Calculated properties

Formula, Symmetry, Functional, Result, observed
MgCd3B4O10, P1, DFT (r2SCAN), density ρ 4.86 g/cm^3; atomization energy per atom 5.46 eV/atom, -
KNbO3, P63/mmc, DFT (r2SCAN), density ρ 4.16 g/cm^3; energy relative to competing phases 113 meV per atom; atomization energy per atom 5.83 eV/atom, "KNbO3 (orthorhombic, Amm2): density = 4.621 g/cm³ (single crystal)"
Ga2CrS4, C2/m, r2SCAN+rVV10, density ρ 3.77 g/cm^3; energy relative to competing phases 62 meV per atom; atomization energy per atom 4.00 eV/atom, "Ga2CrS4 (spinel, Fd-3m): density = 4.31 g/cm³ (X-ray density)"
Nowotny–Juza LiMgAs, -, DFT (r2SCAN), density ρ 3.00 g/cm^3; energy relative to competing phases 325 meV per atom; atomization energy per atom 2.62 eV/atom, -